Simulation summary

formula, case, functional, remark, net s spin on the atom (in its PAW sphere) [electrons]
amorphous InGaZnO4 of low density (5.24 g/cm³), "H atom (neighbours Zn at 1.74 Å (which has 4 O); nearest O at 2.22 and 2.39 Å) with the most spin in its sphere at interstitial H (charge 0; as H on metal; nearest metals Zn at 1.7 Å, Zn at 2.3 Å, Zn at 2.9 Å, Ga at 3.1 Å and In at 3.4 Å)", HSE06 on r²SCAN geometries, a learned potential made the glass; this form is never the stable one in HSE06, 0.291